monoclinic CaGeSiO5 (space group C2/c) was studied in r2SCAN meta-GGA (remark: without LO-TO splitting), where its maximum zone-center phonon frequency (no LO-TO splitting) equals 988 cm^-1.

tetragonal nickel rhodium tantalum oxide (NiRhTaO6) (space group P42nm) (T = 300 K) was studied in r2SCAN+U, where its 50% quantile of the κL-weighted phonon frequency distribution for a 100 nm grain size equals 90 cm^-1 and its 90% quantile of the κL-weighted phonon frequency distribution for a 100 nm grain size equals 253 cm^-1.

LiSrSb (space group Pnma) was studied in r2SCAN and r2SCAN+rVV10, where its high-frequency dielectric constant ε∞ equals 8.54, its ionic dielectric constant equals 7.67, its refractive index equals 2.92, its n_max − n_min equals 0.047, its sub-gap reflectivity R equals 0.240 and its electronic polarizability equals 13.9 Å³ per formula unit.

Within r2SCAN+rVV10, AgIn3As2S2 (space group P-4m2) (at 600 K) is found to have a 50% quantile of the κL-weighted phonon frequency distribution for a 100 nm grain size of 54 cm^-1 and a 90% quantile of the κL-weighted phonon frequency distribution for a 100 nm grain size of 133 cm^-1.

cubic spinel ZnGa2O4 was studied in r2SCAN meta-GGA, where its one-dimensional r.m.s. amplitude of vibration of zinc atoms at 0 K equals 0.039 Å, its one-dimensional r.m.s. amplitude of vibration of gallium atoms at 0 K equals 0.035 Å and its one-dimensional r.m.s. amplitude of vibration of oxygen atoms at 0 K equals 0.050 Å.

Within HSE06 + spin-orbit coupling, free holes in monoclinic barium antimonide (BaSb3) (space group C2/m) is found to have a Seebeck coefficient (1e+18 cm⁻³ doping, 900 K) of -5 μV/K, a Seebeck coefficient (1e+19 cm⁻³ doping, 900 K) of -4 μV/K, a Seebeck coefficient (1e+20 cm⁻³ doping, 900 K) of 3 μV/K and a Seebeck coefficient (1e+21 cm⁻³ doping, 900 K) of 18 μV/K.

Free holes in orthorhombic SbO2 (space group Pna21) was studied in HSE06 + spin-orbit coupling, where its Seebeck coefficient (1e+18 cm⁻³ doping, 300 K) equals 621 μV/K, its Seebeck coefficient (1e+19 cm⁻³ doping, 300 K) equals 424 μV/K, its Seebeck coefficient (1e+20 cm⁻³ doping, 300 K) equals 234 μV/K and its Seebeck coefficient (1e+21 cm⁻³ doping, 300 K) equals 93 μV/K.

Within HSE06 + spin-orbit coupling, electrons as charge carriers in cubic barium palladium titanium oxide (Ba2PdTiO6) (space group Fm-3m) is found to have a Seebeck coefficient (1e+18 cm⁻³ doping, 600 K) of -678 μV/K, a Seebeck coefficient (1e+19 cm⁻³ doping, 600 K) of -480 μV/K, a Seebeck coefficient (1e+20 cm⁻³ doping, 600 K) of -281 μV/K and a Seebeck coefficient (1e+21 cm⁻³ doping, 600 K) of -92 μV/K.

Electrons in ZnIn4P4S (space group R3m) was studied in HSE06 + spin-orbit coupling, where its maximum power factor per unit relaxation time (PF/τ) at 300 K equals 1.3 ×10¹⁰ W/(m K² s), its maximum power factor per unit relaxation time (PF/τ) at 600 K equals 3.6 ×10¹⁰ W/(m K² s) and its maximum power factor per unit relaxation time (PF/τ) at 900 K equals 6.5 ×10¹⁰ W/(m K² s).

Within HSE06 + spin-orbit coupling, electrons as charge carriers in trigonal thallium platinum selenide (TlPt2Se3) (space group P-3m1) is found to have a Seebeck coefficient (1e+18 cm⁻³ doping, 600 K) of -654 μV/K, a Seebeck coefficient (1e+19 cm⁻³ doping, 600 K) of -457 μV/K, a Seebeck coefficient (1e+20 cm⁻³ doping, 600 K) of -264 μV/K and a Seebeck coefficient (1e+21 cm⁻³ doping, 600 K) of -101 μV/K.

TaPtAl (space group F-43m) was studied in r2SCAN meta-GGA, where its highest phonon frequency ω_max equals 327 cm^-1, its maximum ωLO(Γ) equals 296 cm^-1, its first moment of the normalized phonon density of states equals 196 cm^-1, its ΘD from the first moment of the phonon DOS equals 377 K, its largest phonon band gap equals 85 cm^-1 and its zero-point vibrational energy equals 36.5 meV atom⁻¹.

Within HSE06 + spin-orbit coupling, free holes in orthorhombic hafnium palladium silicide (HfPdSi) (space group Pnma) is found to have a maximum power factor per unit relaxation time (PF/τ) at 300 K of 9.0 ×10¹⁰ W/(m K² s), a maximum power factor per unit relaxation time (PF/τ) at 600 K of 18 ×10¹⁰ W/(m K² s) and a maximum power factor per unit relaxation time (PF/τ) at 900 K of 20 ×10¹⁰ W/(m K² s).

hexagonal LaPdTl intermetallic (space group P-62m) was studied in PBEsol + spin-orbit coupling, where its unscreened plasma frequency equals 2.9 eV, its rms electron speed at EF equals 0.31 ×10⁶ m/s, its DOS at EF summed over both spin channels equals 0.79 per eV per atom, its electron-phonon interaction constant λel-ph equals 0.56, its transport e-ph coupling strength (λtr) equals 0.58 and its λtr-weighted median phonon energy equals 9.4 meV.

monoclinic gallium telluride (Ga2Te3) (space group Cc) (T = 600 K) was studied in r2SCAN+rVV10, where its lattice thermal conductivity κL equals 1.5 W/m-K, its κ_lat without phonon-isotope scattering equals 1.5 W/m-K, its κL at 100 nm grain size equals 1.1 W/m-K, its thermal diffusivity due to phonons equals 1.2 mm²/s, its isochoric heat capacity Cv equals 1.32 MJ/(m³ K) and its heat-capacity-weighted anharmonic phonon linewidth as a percentage of frequency equals 2.7.

Within r2SCAN meta-GGA, BaCrS2 (space group P4/nmm) is found to have an average vibrational frequency of the barium atoms of 77 cm^-1, an average vibrational frequency of the chromium atoms of 192 cm^-1 and an average vibrational frequency of the sulfur atoms of 209 cm^-1.

Within HSE06 + spin-orbit coupling, holes in Sr4P2Te (space group Fd-3m) is found to have a maximum power factor per unit relaxation time (PF/τ) at 300 K of 11 ×10¹⁰ W/(m K² s), a maximum power factor per unit relaxation time (PF/τ) at 600 K of 13 ×10¹⁰ W/(m K² s) and a maximum power factor per unit relaxation time (PF/τ) at 900 K of 15 ×10¹⁰ W/(m K² s).

monoclinic CuGeO3 (space group P21/c) was studied in r2SCAN meta-GGA, where its vibrational free energy F_vib at T = 50 K equals 73 meV atom⁻¹, its vibrational free energy F_vib at T = 100 K equals 72 meV atom⁻¹, its vibrational free energy F_vib at T = 200 K equals 64 meV atom⁻¹, its vibrational free energy F_vib at T = 298 K equals 49 meV atom⁻¹, its vibrational free energy F_vib at T = 600 K equals -30 meV atom⁻¹ and its vibrational free energy F_vib at T = 1000 K equals -190 meV atom⁻¹.

BiCoO(AsO4) (space group P-1) (at 300 K) was studied in r2SCAN+U, where its median phonon mean free path for heat conduction equals 41 nm, its median group speed of heat-conducting phonon modes equals 2.2 km/s and its median lifetime of heat-carrying phonons equals 15 ps.

Within HSE06 + spin-orbit coupling, electrons as charge carriers in orthorhombic barium tungsten oxide (Ba2WO5) (space group Pnma) is found to have a maximum power factor per unit relaxation time (PF/τ) at 300 K of 17 ×10¹⁰ W/(m K² s), a maximum power factor per unit relaxation time (PF/τ) at 600 K of 25 ×10¹⁰ W/(m K² s) and a maximum power factor per unit relaxation time (PF/τ) at 900 K of 28 ×10¹⁰ W/(m K² s).

Within r2SCAN meta-GGA, tetragonal sodium gold oxide (Na3AuO2) (space group P42/mnm) is found to have a frequency of the strongest IR mode of 549 cm^-1, an integrated intensity of the strongest infrared absorption band of 791 km/mol, an IR intensity summed over all modes of 1647 km/mol and a maximum polar LO phonon wavenumber of 619 cm^-1.

delta-GaSe (space group P63mc) was studied in r2SCAN and r2SCAN+rVV10, where its static dielectric constant equals 9. In the lab, GaSe (ε, P-6m2) shows a static permittivity of 9.54 (in the basal plane, infrared reflectivity).

Free holes in tetragonal AgInSe2 was studied in r2SCAN + spin-orbit coupling (remark: The undoped crystal's own electrons and holes change the coefficient by 10 μV/K or more up to 10¹⁸ per cm³ at 600 K and up to 10¹⁹ at 900 K, and the second set's often at heavier doping and lower temperature too. Those values, of which some even have their sign reversed, hang on the gap, and on giving electrons and holes the same relaxation time. r2SCAN usually makes a gap too narrow. HSE06 gives these bands a gap of 0.90 eV), where its maximum power factor per unit relaxation time (PF/τ) at 300 K equals 8.0 ×10¹⁰ W/(m K² s), its maximum power factor per unit relaxation time (PF/τ) at 600 K equals 27 ×10¹⁰ W/(m K² s) and its maximum power factor per unit relaxation time (PF/τ) at 900 K equals 46 ×10¹⁰ W/(m K² s).

Within r2SCAN+rVV10, Cs2ZnCl4 (space group Pnma) is found to have an average vibrational frequency of the cesium atoms of 53 cm^-1, an average vibrational frequency of the zinc atoms of 159 cm^-1 and an average vibrational frequency of the chlorine atoms of 144 cm^-1.

Free holes in chopinite Mg3(PO4)2 (space group P21/c) was studied in r2SCAN + spin-orbit coupling (remark: The holes are so heavy that they may hop rather than move in bands, which the calculation assumes), where its maximum power factor per unit relaxation time (PF/τ) at 300 K equals 15 ×10¹⁰ W/(m K² s), its maximum power factor per unit relaxation time (PF/τ) at 600 K equals 18 ×10¹⁰ W/(m K² s) and its maximum power factor per unit relaxation time (PF/τ) at 900 K equals 17 ×10¹⁰ W/(m K² s).